Calculated properties

PBEsol gives the band of the antisymmetric C-H stretch of CH3 bonded to Si (4 modes per cell) at the reacting site after the step O-H* + SiMe3Cl → O-SiMe2Cl* + CH4 on hydroxylated (101) face of α-cristobalite SiO2 with 4.9 OH nm⁻² present as single silanols (cell area 1.6 nm²) (remark: not checked against measurements; the product may have lower forms; rough, from few k-points) an infrared intensity (per cell, summed over both in-plane directions) of 10 km/mol.
r2SCAN+rVV10 gives the band of the antisymmetric B-H stretch of BH2 bonded to two Ge (one mode per cell) at the reacting site after the step B2H6(g) → BH3* + BH3(g) (at the two atoms of one dimer (bare Ge and bare Ge)) on otherwise H-covered Si(001)-2×1, with its top layer of Ge (cell area 2.4 nm²) (remark: the product may have lower forms) a harmonic wavenumber of 2629 cm-1, an anharmonic wavenumber (Morse estimate) of 2527 cm-1 and a harmonic wavenumber with D in place of H of 1970 cm-1.